Calculated properties

crystal; space group; system; method; remark; ε⊥ (normal to the (001) plane) [%]
Al2YLaO6; I-42m; ε_biax = -3% in the (001) plane; DFT-PBE; -; 2.460
Zr2Al; I4/mcm; -0.8% biaxial strain in the (001) plane; DFT-PBEsol; -; 1.065
Zr4CAs4; I4/mmm; ε_biax = -1.2% in the (001) plane; DFT-PBEsol; -; 1.823
Ba2TiTaO6; P4/mmm; -1% biaxial strain in the (001) plane; DFT-PBEsol; -; 0.661
Ga2MnLa; P4/mmm; ε_biax = -2.4% in the (001) plane; DFT-PBEsol; -; 3.003
HfTi2CN2; I4mm; ε_biax = -2.4% in the (001) plane; DFT-PBEsol; -; 1.120
Fe3MnPtNi; P4mm; -2.25% biaxial strain in the (001) plane; DFT-PBEsol; doubtful; 2.061
NbRuSr2O6; P4/mmm; ε_biax = +3% in the (001) plane; DFT-PBE; -; -1.239
TiSrO3; P4mm; ε_biax = -0.8% in the (001) plane; DFT-PBEsol; -; 0.799
HfTa2Nb2N5; I4mm; -0.8% biaxial strain in the (001) plane; DFT-PBEsol; -; 0.348
Ti2CaSrO6; I-42m; ε_biax = -3% in the (001) plane; DFT-PBEsol; -; 2.213
NbZr3O8; P-4m2; -3% biaxial strain in the (001) plane; DFT-PBEsol; -; 1.700
LaAlO3; I4/mcm; +1% biaxial strain in the (001) plane; DFT-PBE; -; -0.754
ZnLiPS4; I-4; ε_biax = -1.5% in the (001) plane; DFT-PBEsol; -; 1.919
Ru2CaSrO6; I-42m; ε_biax = +3% in the (001) plane; DFT-PBEsol; -; -4.121
Ni6TlAlN2; P4/mmm; +0.75% biaxial strain in the (001) plane; DFT-PBEsol; -; -0.756